Computed values

PET-OMat-S (machine-learned potential) run on W2Co2CuAl3 [Pmmm], +0.75% biaxial strain in the (100) plane (remark: doubtful: it relaxed to a cell whose proportions differ from the given one's by over 8%) finished: energy relative to the unstrained cell = 0.370 meV/atom, mean in-plane stress, positive in tension = 0.500 GPa
DFT (PBE) run on B20 manganese monosilicide [P2₁3] finished: density of states within about 0.2 eV of the Fermi level = 0.620 states/eV per atom, spin polarisation near the Fermi level = -49.09 %, largest spin moment on one atom = 1.004 μB; vs measured: ordered moment = 0.4 μB (B20, for Mn, approximate, low-temperature helical phase)
PET-OMat-S (machine-learned potential) run on Mn₃PtNi₈ [P4/mmm] finished: bulk modulus = 169 GPa
PET-MAD-S 1.6 (machine-learned potential) run on ordered Cd₀.₅Zn₀.₅O [P4̄m2] finished: volume = 13.8 Å³ per atom
vdW-DF-C09 run on ordered InTe₀.₅Se₀.₂₅S₀.₂₅ [P3m1], (0001)-plane biaxial strain: -1.5% finished: hole mass (harmonic mean over directions) = 0.199 m_e, energy relative to the unstrained cell = 3.142 meV/atom, mean in-plane stress, positive in tension = -1.057 GPa
GFN1-xTB (tight binding) run on zinc-blende AlAs [F-43m] finished: Vickers hardness (empirical estimate) = 4.157 GPa, longitudinal speed of sound in a polycrystal = 5.151 km/s, transverse speed of sound in a polycrystal = 2.656 km/s, elastic Debye temperature = 317.5 K; vs measured: Knoop hardness = 490 kgf/mm², or 4.81 GPa, longitudinal speed of sound = 5.7 km/s (approximate, derived from GaAs/AlAs superlattice line frequencies with elastic model, along growth axis, Raman folded acoustic phonons), Debye temperature = 417 K (sphalerite)
DFT (PBEsol) run on FeSi-type RuSi [P213] finished: formation energy = -0.70 eV per atom; vs measured: RuSi (phase not stated): formation enthalpy = -67 kJ/mol, or -0.347 eV/atom (298 K)
DFT (PBE) run on SiGe [Imm2], +2% biaxial strain in the (001) plane finished: lattice constant a = 4.032 Å, lattice constant b = 13.31 Å, lattice constant c = 6.788 Å, density = 3.672 g/cm³, mean distance to the nearest neighbour = 2.428 Å, shortest distance from Si to its first shell of neighbours = 2.421 Å
SevenNet-0 (machine-learned potential) run on MgZnNF [P3m1] (remark: without LO-TO splitting) finished: highest zone-center phonon = 651 cm⁻¹
PBE+D3 run on rutile magnesium fluoride [P4₂/mnm] finished: calculated band gap = 6.87 eV; vs measured: band gap = 12.2 eV
DFT (PBE) run on ordered Mg₀.₄Cd₀.₆Se₀.₂Te₀.₈ [Cm], uniaxially strained by +3% along [010], zero transverse strain finished: mean distance to the nearest neighbour = 2.789 Å, shortest distance from Cd to its first shell of neighbours = 2.729 Å, longest distance from Cd to its first shell of neighbours = 2.892 Å
DFT (PBEsol) run on ordered Hf₀.₅Zr₀.₅O₂ [P4̄m2], uniaxially strained by +3% along [110], zero transverse strain finished: calculated band gap = 3.89 eV
DFT (PBEsol) run on LaScB2Te6 [R-3] finished: hole mass (harmonic mean over directions) = 0.346 m_e
DFT (PBEsol) run on 3C-silicon carbide finished: formation energy = -0.27 eV per atom; vs measured: formation enthalpy = -0.325 eV/atom (3C, 298 K)
r2SCAN+rVV10 run on SrBiCuS₃ [Cmcm] (remark: doubtful) finished: electron effective mass = 0.42 electron masses
RPBE run on Ga2AlNSb2 [I-4m2] finished: calculated band gap = 0.00 eV
optB88-vdW run on ordered NiSi₀.₂₅Ge₀.₇₅ [Pm], uniaxially strained by +2% along [001], zero transverse strain finished: density of states within about 0.2 eV of the Fermi level = 0.316 states/eV per atom
MACE-MPA-0 (machine-learned potential) run on CoNiGeSi [P2₁/m], (010) biaxial strain, ε_∥ = +2%, ε_⊥ = 0 finished: energy relative to the unstrained cell = 10.76 meV/atom, mean in-plane stress, positive in tension = 6.436 GPa
DFT (PBE) run on CoAg [P6₃/mmc] finished: density of states within about 0.2 eV of the Fermi level = 0.883 states/eV per atom, mean Fermi velocity = 3.826 10⁵ m/s, spin polarisation near the Fermi level = -66.66 %, largest spin moment on one atom = 1.799 μB
DFT (PBE) run on Pd₆GeSi₂ [P6̄], -0.75% [0001] uniaxial strain finished: lattice constant a = 6.640 Å, lattice constant c = 3.477 Å, density = 9.597 g/cm³, mean distance to the nearest neighbour = 2.500 Å, shortest distance from Pd to its first shell of neighbours = 2.452 Å, longest distance from Pd to its first shell of neighbours = 2.950 Å
PBE+U run on Cr₄Sb₂O₉ [Pbam] finished: formation energy = -2.02 eV per atom
DFT (PBEsol) run on Ni₃Ag₃Sn₂ [Amm2] finished: density of states within about 0.2 eV of the Fermi level = 0.559 states/eV per atom
DFT (PBEsol) run on NiFe [Pm-3m] finished: density of states within about 0.2 eV of the Fermi level = 1.554 states/eV per atom, mean Fermi velocity = 2.401 10⁵ m/s, spin polarisation near the Fermi level = -83.17 %, largest spin moment on one atom = 2.675 μB; vs measured: Fe0.5Ni0.5 (alloy, Fm-3m): ordered moment = 2.54 μB (single crystal, for Fe, 300 K, disordered, neutron scattering)
DFT (PBEsol) run on Al2Cu [I4/mmm], at 3 GPa (remark: without LO-TO splitting) finished: highest zone-center phonon = 293 cm⁻¹